Calculated properties

hafnium zirconium oxide Hf5ZrO6 (#174) | GGA-PBEsol | compression modulus 224 GPa
strontium titanium fluoride SrTiF6 (#225) | PET-MAD-S 1.6 (machine-learned potential) | compression modulus 57 GPa